DFT results

Calculations on (111) cleavage with Se replacing Ir atoms at the fracture plane in iridium [Fm-3m, #225] (3.91 Se per nm² or 1 per 4 primitive cells of the plane, neutral cell, cut between atomic planes 2.22 Å apart) with r2SCAN+rVV10 on r2SCAN geometries (remark: not checked against measurements) yield an ideal work of separation to form two relaxed surfaces of 4.06 J m⁻².

With r2SCAN with a full core hole, we obtain for a random O atom in amorphous InGaZnO4 cooled from the melt at 270 K/ps (defect-free) (remark: such values missed their lab check; a learned potential made the glass) a site-averaged O K-edge XANES onset energy (7 sites with 1 In, 1 Ga, and 2 Zn nearest neighbors, 0.25 Mb cross-section criterion, 1 eV broadening, energy scale aligned with the measured ZnO peak) of 532.28 eV, an onset energy of oxygen K-shell absorption (0.25 Mb crossing, 1 eV spectral broadening, calibrated with the measured ZnO peak, average of the 5 atoms with bonds to 1 In and 3 Zn) of 531.85 eV, an E_centroid (O K-edge XAS, 528–548 eV, 1 eV broadening, calibrated to expt. ZnO peak, avg. of 64 sites) of 538.49 eV, an O K-edge absorption centroid (528–548 eV, 1 eV broadening, calibrated to the measured ZnO peak, minimum over 64 sites) of 537.90 eV and a spectral centre of mass of the O K-edge absorption (528 to 548 eV, 1 eV smearing, calibrated using the measured peak of ZnO, maximum among 64 sites) of 538.96 eV.

With HSE06 ΔSCF on r2SCAN geometries, we obtain for the nearest metal to an H on metal at an O vacancy holding one H (charge +1) in In-Ga-O in the amorphous phase (In:Ga at. ratio 2:1) (remark: not checked against measurements; a learned potential made the glass; without the cell's charged background, about 0.2 eV higher per unit of positive charge; some sites aren't minima in HSE06; some sites include a lasting rearrangement of the glass) a site-averaged Ga 2p CLS (14 Ga sites, site BE minus mean Ga BE in the defect-free film) of 0.13 eV, a Ga 2p BE shift vs. the defect-free film's Ga mean (lowest of 14 Ga sites) of -0.34 eV, a Ga 2p core-level binding energy shift relative to the Ga average in the defect-free film (maximum over 14 sites where the atom is Ga) of 0.54 eV, an average Ga 2p binding energy of the 7 sites bonded to 3 O and 1 H minus the average for Ga in the defect-free film of 0.23 eV and an average Ga 2p binding energy of the 6 sites bonded to 4 O and 1 H minus the average for Ga in the defect-free film of 0.09 eV.

With HSE06 ΔSCF on r2SCAN+rVV10 geometries, we obtain for a C atom (in C3H8N; bonded to 3 H and N) of the adsorbed product of the step Hf(NEtMe)4 → Hf(NEtMe)3* + NEtMe* on bare α-quartz SiO2(0001), closed by siloxane bridges (coverage 0.70 per nm²) (remark: not checked against measurements; the product may have lower forms) a core-level C 1s binding-energy shift relative to C bonded to 3 H and N in gaseous Hf(NEtMe)4, a mean over 4 such atoms of 0.86 eV.

With r2SCAN meta-GGA, we obtain for a Zn atom (bonded to 4 O; 3.38 Å from the defect) at an O vacancy (charge +2; the missing O was bonded to 1 Ga and 2 Zn; nearest metals Zn at 2.0 Å, Ga at 2.0 Å, Zn at 2.2 Å, Ga at 3.2 Å and Zn at 3.2 Å) in Ga-Zn-O in the amorphous phase (Ga:Zn at. ratio 1:2) (remark: not checked against measurements; a learned potential made the glass; includes a lasting rearrangement of the glass; without the cell's charged background, about 0.2 eV higher per unit of positive charge; with the core hole its sign may differ) an initial-state chemical shift of the Zn 1s binding energy from its mean in the defect-free film of -0.79 eV and a defect-induced initial-state shift in the Zn 1s binding energy of the same atom of -0.15 eV.

Calculations on the second transition state in the aqueous oxidation of the Si-H bond of Si(GeH3)3-H (a cluster model of SiGe) by H2O2 with F⁻ (3 further explicit waters, etchant at 1 mol/L, its parts already together, multistep oxidation; at this point: H-O forms, Si-H breaks, O-O breaks and H transfer) with B3LYP-D4/C-PCM yield a Si(central)–H(leaving) bond length of 1.629 Å and a magnitude of the imaginary wavenumber of 707 cm-1.

With DD-r2SCAN, we obtain for Mo incorporated on the Cd sublattice (MoCd) in zinc-blende cadmium telluride [F-43m, #216] (net spin 3 μB at charge +1 and 4 μB at charge 0) a generalised configuration coordinate offset ΔQ between the +1 and 0 charge states of 6.09 amu^½ Å and a maximum atomic displacement between charge states +1 and 0 of 0.23 Å.

Calculations on the reaction In(OiPr)2* + F* → In vacancy + InF(OiPr)2(g) at a top In atom (originally bonded to 3 O and 3 F) on surface-fluorinated bixbyite In2O3(111) (F coverage: 3.4 atoms/nm²) (1.78 nm² cell) with ωB97M-V//r2SCAN+rVV10 (remark: not checked against measurements) yield an E_des of the etch product of 7.46 eV.

Calculations on an O atom (of a hydroxyl; neighbours Zn at 2.01 Å (which has 4 O), Ga at 2.03 Å (5 O), Zn at 2.12 Å (4 O); H at 0.992 Å; 0.99 Å from the defect) at interstitial H (charge +1; as a hydroxyl; nearest metals Ga at 2.4 Å, Zn at 2.4 Å, Zn at 2.6 Å, In at 2.6 Å and In at 2.7 Å) in amorphous mixed oxide of indium, gallium and zinc in the atomic proportions 3:2:1 with LAK with a full core hole on r2SCAN geometries (remark: such values missed their lab check; a learned potential made the glass) yield a chemical shift of the O K absorption edge onset vs. the same atom with the defect absent of 1.96 eV and an O K-edge XANES centroid shift (same atom, with defect minus without) of 1.26 eV.

With r2SCAN-D4/SMD//B3LYP-D4, we obtain for the cleavage of the Si-N bond in Si(NH2)3-N(SiH3)2 (Si3N4 cluster model) by aqueous HF in the presence of H3PO4 (3 further explicit waters, etchant at 1 mol/L, its parts already together, a second alternative to the lowest path found, associative path) (remark: this method missed its lab check; rough, as a constrained structure stands in for a saddle; ωB97M-V's Si-N barriers are far below those from measured etch rates) a Gibbs energy of activation at 25 °C taken as the largest increase from the reactants or any preceding minimum of 113.5 kJ mol⁻¹.

With r2SCAN on HSE06 geometries, we obtain for Mg on Al's site next to Mg on Al's site in α-Al2O3 [R-3c] (charge -1, spin 1/2, about C1 symmetry, nucleus: O with 4 Al at 1.87 to 2.02 Å, 2.51 Å from the atom with the most spin) (remark: the sign means little, as η is near 1) a nuclear quadrupole coupling constant of ¹⁷O of -0.91 MHz.

Calculations on adsorbed Si2H6 on the Si-terminated tetragonal-phase MoSi2(112) slab with a preadsorbed CO coverage of 9.7 nm⁻² (1.24 nm² cell) with RPBE//rev-vdW-DF2 (remark: the same calculation in rev-vdW-DF2 missed its lab check on clean surfaces; the surface itself rearranges; the layer has a lower arrangement that the search missed; may include a further rebuilding of the surface) yield an E_ads (negative if bound) of 0.37 eV and a change in adsorption energy relative to the clean surface (positive = weaker binding) of 0.16 eV.

Calculations on Sr-doped wurtzite Zn0.67Mg0.33O with Sr on 4.17% of cation sites (stress-free, one quasi-random Zn30Mg16Sr2O48 cell, uniform polarization reversal through the layered hexagonal structure) with r2SCAN meta-GGA (remark: the same calculation in r2SCAN+rVV10 missed its lab check; real films switch at far lower fields) yield an intrinsic coercive field for forward switching, from the steepest slope of the energy path of 12.9 MV/cm and a backward-switching intrinsic Ec, from the steepest gradient of the energy–polarization path of 13.8 MV/cm.

With ωB97M-V/SMD//B3LYP-D4, we obtain for the aqueous cleavage of the Si-O bond of Si(OSiH3)2(O⁻)-OSiH3 (a cluster model of SiO2 in an alkali) by HF with H3O⁺ (3 further explicit waters, etchant at 1 mol/L, its parts already together, associative path) (remark: this method missed its lab check) a Gibbs energy of activation at 25 °C taken as the largest increase from the reactants or any preceding minimum of 36.8 kJ mol⁻¹ and a log10 of the per-bond transition state theory rate in s⁻¹ at 25 °C with 1 M preformed etchant complex of 6.3.

Calculations on one CO2 molecule in amorphous-phase As2Se3 (at one cell's lowest site, centred 2.54 Å from the nearest atom of the undisturbed glass, closest contact O to As 2.93 Å) with r2SCAN+rVV10 (remark: not checked against measurements; a learned potential made the glass) yield a gas insertion energy E_ins (w.r.t. the free gas, negative for binding) of -0.20 eV and a vibrational zero-point contribution to the solution energy E_sol of 0.02 eV.

With optB88-vdW//rev-vdW-DF2, we obtain for the reaction Ti(N(CH3)2)4* → Ti(N(CH3)2)3* + N(CH3)2* on Si-terminated C54-TiSi2(111) precovered with 7.7 CH3 per nm² (1.82 nm² cell) (remark: the same calculation in rev-vdW-DF2 missed its lab check on clean surfaces' barriers; the barrier may be too high, as the path starts above the reactants' lowest state; the surface itself rearranges; the layer rearranges into a higher form than its reference, and a lower one may exist) an ETS − E(gas-phase reactant) of 1.45 eV.